LiCaBr3Cl2 in Pnma was studied in r²SCAN, where its density equals 2.99 g/cm³, its energy above competing phases equals 50 meV/atom and its cohesive energy equals 3.09 eV/atom.
VReN4H4 in Pmma was studied in r2SCAN+rVV10, where its density equals 6.47 g/cm³, its energy above competing phases equals -53 meV/atom and its cohesive energy equals 4.71 eV/atom.